DFT results

- MgFe$_2$RuC in P4/mmm: r²SCAN+SOC magnetic anisotropy constant 2.97 MJ/m³, magnetic anisotropy energy 0.57 meV per magnetic atom
- Ti3Co2 in P4/mmm: r²SCAN+SOC magnetic anisotropy constant -0.021 MJ/m³, magnetic anisotropy energy -0.0047 meV per magnetic atom